Calculations on a La dopant on a Be site (LaBe) in bromellite (BeO) (charge state +1, free-carrier scattering neglected, defect concentration 1 × 10²⁰ cm⁻³, directionally averaged) with r²SCAN + T-matrix and Boltzmann transport (remark: this method missed its lab check on dopants that give free carriers; the defect's scattering is probably a little low) yield a κL at 200 K of 123 W m⁻¹ K⁻¹, a κL at 400 K of 97.6 W m⁻¹ K⁻¹ and a κL at 600 K of 75.3 W m⁻¹ K⁻¹.
With r²SCAN + T-matrix and Boltzmann transport, we obtain for interstitial Ni in bixbyite In2O3 (space group Ia-3) (charge +4, no free-carrier scattering, 1e20 defects/cm³) (remark: this method missed its lab check on dopants that give free carriers; the defect's scattering is probably a little low) a κL at 200 K of 10.8 W m⁻¹ K⁻¹, a κL at 400 K of 6.34 W m⁻¹ K⁻¹ and a κL at 600 K of 4.74 W m⁻¹ K⁻¹.
Calculations on Pt on Al's site in α-Al2O3 (space group R-3c) (charge -3, Pt relaxed off the site, no free-carrier scattering, 1e20 defects/cm³, averaged over directions) with PBEsol (partly with r²SCAN force constants) + T-matrix and Boltzmann transport (remark: the same calculation in r2SCAN missed its lab check on dopants that give free carriers; the defect's scattering is probably a little low; may not be converged in the phonon mesh) yield a κL at 200 K of 25.0 W m⁻¹ K⁻¹, a κL at 400 K of 15.3 W m⁻¹ K⁻¹ and a κL at 600 K of 11.4 W m⁻¹ K⁻¹.
With PBEsol (partly with r²SCAN force constants) + T-matrix and Boltzmann transport, we obtain for I at a substitutional site (IGe) in Ge (defects of charge +1 at 1 × 10²⁰ cm⁻³, no scattering by free electrons or holes) (remark: the same calculation in r2SCAN missed its lab check on dopants that give free carriers; rough, as its electronic state depends on the k-points; the host's gap nearly or wholly closes in this functional; the force constants are rough) a κL at 200 K of 30.1 W m⁻¹ K⁻¹, a κL at 400 K of 18.3 W m⁻¹ K⁻¹ and a κL at 600 K of 13.2 W m⁻¹ K⁻¹.